Computed values

PBE0-D3(BJ)/SMD//B3LYP-D4 with no outer waters and a literature proton hydration energy gives the formation of the [NbOF3(OH)(H2O)]⁻ anion by H⁺ release from aqueous [NbOF3(H2O)2] (remark: the same calculation in ωB97M-V/SMD missed its lab check; the method's mean absolute error on like measurements is 4.1 log units) an acidity constant pK_a at 25 °C of 1.4.
ωB97M-V/C-PCM//B3LYP-D4 with no outer waters and a literature proton hydration energy predicts that the reaction of [GeCl(OH)3] with H2O in water to give [GeCl(OH)4]⁻ and H⁺ (remark: the same calculation in ωB97M-V/SMD missed its lab check) has an acidity constant pK_a at 25 °C of 0.8.
LC-ωPBE-D3(BJ)/SMD//B3LYP-D4 with no outer waters and a literature proton hydration energy predicts that H⁺ release from [Co(NH3)3(H2O)3]²⁺ yielding [Co(NH3)3(OH)]⁺ + 2 H2O in water (remark: the same calculation in ωB97M-V/SMD missed its lab check; the method's mean absolute error on like measurements is 4.1 log units) has an acidity constant pK_a at 25 °C of 6.4.
ωB97M-V/SMD//B3LYP-D4 with 12 explicit outer waters plus a DLPNO-CCSD(T) correction found without them predicts that the aqueous reaction of [Si(C3H2O4)(OH)3]⁻ with H2O to give [Si(C3H2O4)(OH)4]²⁻ and H⁺ (ligand, in any protonation state: malonate) (remark: the same calculation in ωB97M-V/SMD missed its lab check; the method's mean absolute error on like measurements is 1.9 log units; a species often fell apart among outer waters) has an acidity constant pK_a at 25 °C of 10.1.
PBE0-D3(BJ)/SMD//B3LYP-D4 with no outer waters and a literature proton hydration energy predicts that the aqueous equilibrium [MoO2F2(OH)]⁻ + H2O ⇌ [MoO3F2(H2O)]²⁻ + H⁺ (remark: the same calculation in ωB97M-V/SMD missed its lab check; the method's mean absolute error on like measurements is 4.1 log units) has an acidity constant pK_a at 25 °C of 14.0.
LC-ωPBE-D3(BJ)/SMD//B3LYP-D4 with no outer waters and a literature proton hydration energy predicts that the aqueous equilibrium [Fe(OH)(H2O)5]²⁺ ⇌ [Fe(OH)2(H2O)4]⁺ + H⁺ (remark: the same calculation in ωB97M-V/SMD missed its lab check; the method's mean absolute error on like measurements is 4.1 log units) has an acidity constant pK_a at 25 °C of 2.3.
r2SCAN-D4/SMD//B3LYP-D4 with no outer waters and a literature proton hydration energy predicts that [Ru(NH2OH)2(H2O)4]3+ = [Ru(NH2OH)2(OH)(H2O)3]2+ + H+ (aqueous) (ligand, in any protonation state: hydroxylamine) (remark: the same calculation in ωB97M-V/SMD missed its lab check; the method's mean absolute error on like measurements is 4.0 log units) has an acidity constant pK_a at 25 °C of -6.3.
LC-ωPBE-D3(BJ)/SMD//B3LYP-D4 with no outer waters and a literature proton hydration energy predicts that the reaction [Fe(C6H4O2)(H2O)4]⁺(aq) ⇌ [Fe(C6H4O2)(OH)(H2O)3](aq) + H⁺(aq) (ligand, in any protonation state: catecholate) (remark: the same calculation in ωB97M-V/SMD missed its lab check; the method's mean absolute error on like measurements is 4.1 log units; a ligand is largely a radical, so the oxidation state is only formal) has an acidity constant pK_a at 25 °C of 12.0.
ωB97M-V/SMD//B3LYP-D4 with no outer waters and a literature proton hydration energy predicts that the acid ionization reaction HSO3⁻(aq) ⇌ H⁺(aq) + SO3²⁻(aq) (ligand, in any protonation state: sulfite) (remark: this method missed its lab check; the method's mean absolute error on like measurements is 3.0 log units) has an acidity constant pK_a at 25 °C of 14.5 and a ΔG° of reaction at 25 °C of 82.5 kJ/mol.
DLPNO-CCSD(T)/CBS//B3LYP-D4 plus ωB97M-V/SMD solvation with no outer waters and a literature proton hydration energy gives the aqueous equilibrium [MoO2(C2H4NO2)(C2H5NO2)(OH)] ⇌ [MoO3(C2H4NO2)(C2H5NO2)]⁻ + H⁺ (ligand, in any protonation state: glycinate) (remark: the same calculation in ωB97M-V/SMD missed its lab check; the method's mean absolute error on like measurements is 4.4 log units) an acidity constant pK_a at 25 °C of 7.6.
LC-ωPBE-D3(BJ)/SMD//B3LYP-D4 with no outer waters and a literature proton hydration energy gives the acid dissociation [Sb(H2PO4)(OH)2(H2O)2] ⇌ [Sb(HPO4)(OH)2(H2O)]⁻ + H2O + H⁺ in aqueous solution (ligand, in any protonation state: phosphate) (remark: the same calculation in ωB97M-V/SMD missed its lab check; the method's mean absolute error on like measurements is 4.1 log units) an acidity constant pK_a at 25 °C of 4.2.
ωB97M-V/SMD//B3LYP-D4 with 12 explicit outer waters gives the dissociation of aqueous [FeF(H2O)5]²⁺ into [FeF(OH)(H2O)4]⁺ and H⁺ (remark: this method missed its lab check; the method's mean absolute error on like measurements is 1.6 log units) an acidity constant pK_a at 25 °C of 0.5 and a ΔG° of reaction at 25 °C of 3.1 kJ/mol.
r2SCAN-D4/SMD//B3LYP-D4 with no outer waters and a literature proton hydration energy gives [Ru(H2O)6]3+ = [Ru(OH)(H2O)5]2+ + H+ (aqueous) (remark: the same calculation in ωB97M-V/SMD missed its lab check; the method's mean absolute error on like measurements is 4.0 log units) an acidity constant pK_a at 25 °C of -7.1.
DLPNO-CCSD(T)/CBS//B3LYP-D4 plus ωB97M-V/SMD solvation with no outer waters and a literature proton hydration energy gives the dissociation of aqueous [Ru(NH2OH)(H2O)5]²⁺ into [Ru(NH2OH)(OH)(H2O)4]⁺ and H⁺ (ligand, in any protonation state: hydroxylamine) (remark: the same calculation in ωB97M-V/SMD missed its lab check; the method's mean absolute error on like measurements is 4.4 log units) an acidity constant pK_a at 25 °C of 8.1.
ωB97M-V/SMD//B3LYP-D4 with 12 explicit outer waters predicts that the aqueous equilibrium [Zn(C2H5O7P2)(H2O)4]⁻ ⇌ [Zn(C2H4O7P2)(H2O)4]²⁻ + H⁺ (ligand, in any protonation state: 1-hydroxyethane-1,1-diphosphonate) (remark: this method missed its lab check; the method's mean absolute error on like measurements is 1.6 log units) has an acidity constant pK_a at 25 °C of 6.3 and a ΔG° of reaction at 25 °C of 36.0 kJ/mol.
LC-ωPBE-D3(BJ)/SMD//B3LYP-D4 with no outer waters and a literature proton hydration energy gives the acid dissociation [Hf(C2O4)(OH)2(H2O)3] ⇌ [Hf(C2O4)(OH)3(H2O)]⁻ + H2O + H⁺ in aqueous solution (ligand, in any protonation state: oxalate) (remark: the same calculation in ωB97M-V/SMD missed its lab check; the method's mean absolute error on like measurements is 4.1 log units) an acidity constant pK_a at 25 °C of 2.6.